DFT results

compound; system; functional; remark; vertical level above valence band of orthorhombic HfO2 (charge -1 to -2) [eV]; relaxation energy after the vertical transition (charge -1 to -2) [eV]; vertical level above valence band of orthorhombic HfO2 (charge -2 to -1) [eV]; relaxation energy after the vertical transition (charge -2 to -1) [eV]; mass-weighted displacement ΔQ between the charge states (-1/-2) [amu^½ Å]
O vacancy close to the o-HfO2(100)/a-SiO2 heterointerface; 3.0 Å from interface 2 on the orthorhombic HfO2 side, site coordinated by 4 Hf; HSE06; "one site in one model; a metastable level; this method missed its lab check; includes rebonding"; 6.09; 1.00; 4.03; 1.06; 12.3